Simulation summary

bare monoclinic ZrO2(-111), surface Zr atom (bonded to 6 O, and to I of the adsorbate; 1.3 Å below the adsorbate-free surface's top heavy atom) beside reacted HI (split into I (on Zr) and H (on O)), coverage 0.75 per nm²
functional: HSE06 ΔSCF on r²SCAN+rVV10 geometries
remark: its lab check passed, but had no case like this; other products may be lower; less sure for a transition metal in a compound
Zr 3d5/2 binding energy shift relative to the substrate peak: -0.06 eV

indium gallium oxide (amorphous, 1 In per 5 Ga), O atom (bonded to 1 In and 2 Ga; 3.66 Å from the defect) at an O vacancy (charge +2; the missing O was bonded to 3 Ga; nearest metals Ga at 1.8 Å, Ga at 2.0 Å, Ga at 2.3 Å, Ga at 2.5 Å and Ga at 3.2 Å)
functional: DFT-r2SCAN
remark: not checked against measurements; a learned potential made the glass; includes a lasting rearrangement of the glass; without the cell's charged background, about 0.2 eV higher per unit of positive charge; with the core hole its sign may differ
initial-state chemical shift of the O 1s binding energy from its mean in the defect-free film: -0.43 eV
initial-state chemical shift of the O 1s XPS binding energy from the same atom's defect-free value: -0.20 eV

α-cristobalite SiO₂(101) slab bearing 4.9 single silanols (≡Si-OH) per square nanometer of surface, band of the bend of CH bonded to two C and Ru (mixed with the C-C stretch of CH bonded to two C and Ru; the highest in wavenumber of 6 such; 2 modes per cell) at the reacting site before the step O-Ru(C5H5)(CO)2* + H2O → O-Ru(OH)(CO)2* + CpH (earlier: RuCpEt(CO)2 binds at O-H and loses Et as C2H6), simulation cell of 1.6 nm²
functional: r²SCAN+rVV10
fraction of the band's vibrational character from the assigned motion: 59 %

rutile SnO₂(110) bearing terminal and bridging OH at 4.7 and 4.7 nm⁻² respectively, Sn atom (in C2H8NOSn; bonded to O and N, and to 3 O of the surface) of the adsorbed product of the step (O)2Sn(NMe2)2* + H2O → (O)2Sn(NMe2)(OH)* + HNMe2 (earlier: Sn(NMe2)4 binds at O-H and loses NMe2 as HNMe2, then the grafted group loses NMe2 as HNMe2 to another O-H), θ = 0.78 nm⁻²
functional: HSE06 ΔSCF on r²SCAN+rVV10 geometries
remark: its lab check passed, but had no case like this; one NMe2 had taken a further hydrogen beforehand, which the equation doesn't show; its calibration, in a metal, may not carry over; the product may have lower forms
Sn 3d5/2 binding energy (referenced to the vacuum level of the adsorbate-free surface, calibrated to one measured line): 492.72 eV